Calculated properties

1. TaCo2B4 [Immm], (001) surface, 12.4 Å film: HSE work function 5.3 eV
2. monoclinic K2NaInI4 [P2/m], neutral iodine on the indium site (I_In), simulation box of 32 atoms: r²SCAN calculated widest DOS gap near the Fermi level EF 2.228 eV, calculated gap between the highest occupied and lowest unoccupied levels 1.004 eV